Computed values

When a neutral missing Zr atom (VZr) in CrN4Ti2Zr in I4/mmm, No. 139 (32 atoms/cell) is calculated with DFT-PBEsol (remark: doubtful), the net magnetic moment of the simulation cell (spin only) is 9.419 μ_B.

We ran MS-PBEl on Pd2ScY in P4/mmm, No. 123 and found that its near-Fermi-level density of states (DOS, window half-width ≈ 0.2 eV) is 0.608 states/eV per atom and its avg. Fermi velocity vF is 6.126 10⁵ m/s.